Computed values

tetragonal FeLu$_2$RuSi$_2$ in P$\bar{4}$m2, in the Ce$_2$RuFeSi$_2$ lattice by TPSS => density of states within about 0.2 eV of the Fermi level 0.749 states/eV per atom